Computed values

RPBE at r2SCAN's lattice gives the point defect $\mathrm{O_{i}}$ in bixbyite In$_{2}$O$_{3}$ (q = +2, point group C1) a ⟨d(O–O)⟩ over 2 O neighbors of the defect O of 1.461 Å.

PBEsol at r2SCAN's lattice predicts that the $\mathrm{Zr_{Hf}}$-$\mathrm{O_{i}}$ complex in m-HfO$_{2}$ (q = +2, point group C1) has a ⟨d(O–O)⟩ over 2 O neighbors of the defect O of 1.490 Å.